formula; symmetry; case; method; remark; result
4H-SiC; -; point defect W(C), 4H polytype, hexagonal (h) C site, charge +3, 1 unpaired electron, W relaxed off the site, like an interstitial beside a vacancy, no free-carrier scattering, 1e20 defects/cm³; PBEsol (partly with r2SCAN force constants) + T-matrix and Boltzmann transport; "the same calculation in r2SCAN missed its lab check on dopants that give free carriers; leaves out scattering by the defect's spin or reorientation; from a small supercell, whose images affect the defect strongly"; "mean phonon-defect scattering rate τ⁻¹ at 2 THz from the mass perturbation VM alone 5.2 ns⁻¹; mean phonon-defect scattering rate τ⁻¹ at 3 THz from the mass perturbation VM alone 73 ns⁻¹; mean phonon-defect scattering rate τ⁻¹ at 4 THz from the mass perturbation VM alone 770 ns⁻¹; mean phonon-defect scattering rate τ⁻¹ at 6 THz from the mass perturbation VM alone 110 ns⁻¹; mean phonon-defect scattering rate τ⁻¹ at 8 THz from the mass perturbation VM alone 61 ns⁻¹; mean phonon-defect scattering rate τ⁻¹ at 12 THz from the mass perturbation VM alone 88 ns⁻¹"
monoclinic Ga2O3; -; point defect Pd(Ga), octahedral Ga site, charge +1, no free-carrier scattering, 1e20 defects/cm³; HSE06 (partly with r2SCAN force constants) + T-matrix and Boltzmann transport; the same calculation in r2SCAN missed its lab check on dopants that give free carriers; "mean phonon-defect scattering rate τ⁻¹ at 1.5 THz from the mass perturbation VM alone 0.14 ns⁻¹; mean phonon-defect scattering rate τ⁻¹ at 2 THz from the mass perturbation VM alone 0.58 ns⁻¹; mean phonon-defect scattering rate τ⁻¹ at 3 THz from the mass perturbation VM alone 5.1 ns⁻¹; mean phonon-defect scattering rate τ⁻¹ at 4 THz from the mass perturbation VM alone 20 ns⁻¹; mean phonon-defect scattering rate τ⁻¹ at 6 THz from the mass perturbation VM alone 11 ns⁻¹"
wurtzite ZnO; P6_3mc; point defect Mn(Zn), neutral, 5 unpaired electrons, 1e20 defects/cm³; r2SCAN + T-matrix and Boltzmann transport; "this method missed its lab check; leaves out scattering by the defect's spin or reorientation; the longest shear waves are probably too slow"; "mean phonon-defect scattering rate τ⁻¹ at 0.5 THz from the mass perturbation VM alone 0.00031 ns⁻¹; mean phonon-defect scattering rate τ⁻¹ at 1 THz from the mass perturbation VM alone 0.0047 ns⁻¹"
rhombohedral ZnInGaO4; R3m; point defect Zr(Ga), ordered model, charge +1, no free-carrier scattering, 1e20 defects/cm³; r2SCAN + T-matrix and Boltzmann transport; "this method missed its lab check on dopants that give free carriers; the real, disordered material conducts heat much less well"; mean phonon-defect scattering rate τ⁻¹ at 1.5 THz from the mass perturbation VM alone 0.056 ns⁻¹